Formula  Space group  Theory  Remark  Result
NiGe(BO₃)₂  R3̄, #148  DFT-HSE06  -  largest absolute integrated magnetization in any Ni atomic sphere 1.75 μB
Sr3Cu2Sc2O5S2  I4/mmm  DFT-r2SCAN  -  bulk modulus divided by modulus of rigidity 2.02; compressional wave velocity 5.87 km/s; transverse sound velocity 3.21 km/s; mean sound speed 3.58 km/s; TD 429 K; κ_min 1.1 W m-1 K-1
Rh₄Sn₅  Fmmm, #69  DFT-r2SCAN  -  resistivity × MFP, worst axis 34.7 ×10⁻¹⁶ Ω m²
Zn2BrCl3  Pmm2  r²SCAN+rVV10  -  elastic modulus c11 64.6 GPa; elastic modulus c12 3.0 GPa; elastic modulus c13 14.1 GPa; elastic modulus c22 60.6 GPa; elastic modulus c23 13.5 GPa; elastic modulus c33 20.5 GPa
ErAsSe  Pnma, #62  DFT-r2SCAN  metallic, and in good metals electrons carry most of the heat  bulk modulus divided by modulus of rigidity 1.50; compressional wave velocity 4.39 km/s; transverse sound velocity 2.61 km/s; mean sound speed 2.88 km/s; TD 308 K; κ_min 0.69 W m-1 K-1
Sr2Au6ZnSn  C2/m  DFT-r2SCAN  -  average Bader charge of Sr 1.50 e; average Bader charge of Au -0.64 e; average Bader charge of Zn 0.46 e; average Bader charge of Sn 0.39 e
U2OsAl3  P63/mmc  DFT-r2SCAN  -  U 6d orbital occupancy per atom 2.9; DOS-weighted average of E − EF over occupied U 6d states -2.70 eV; U 5f orbital occupancy per atom 2.9; DOS-weighted average of E − EF over occupied U 5f states -0.87 eV; Os 5d orbital occupancy per atom 7.0; DOS-weighted average of E − EF over occupied Os 5d states -2.64 eV
C18H22N2O4  P-1  r²SCAN+rVV10  -  Vzz at the N nucleus -7.40 ×10²¹ V/m²; EFG asymmetry parameter η at the N site 0.16; absolute value of eQV_zz/h at the nitrogen nucleus 3.66 MHz; frequency of the uppermost N NQR line 2.89 MHz
Y4ZnAl12  Im-3m  DFT-r2SCAN  -  unscreened Drude ħω_p 4.14 eV; lowest plasmon frequency 14.60 eV; localised surface plasmon Q factor (−ε1/ε2) for 633 nm light 0.13; solar absorptance αs (opaque) 33 %; fraction of daylight transmitted by a 10-nm-thick film 12 %; interband ε2 averaged over 800–2500 nm 46
FeCo4Ni4  I4/mmm  DFT-r2SCAN  -  net spin moment 1.42 μB/atom
LaPd₄Cu  Cmmm, #65  DFT-r2SCAN  -  resistivity × MFP, worst axis 21.7 ×10⁻¹⁶ Ω m²
Y2O2(O2)  C2/m  r²SCAN shifted to the HSE06 gap  -  refractive index nb at 589 nm 1.88; principal refractive index at 589 nm (axis inclined 35° to c) 1.88; principal refractive index at 589 nm (28° from a) 2.03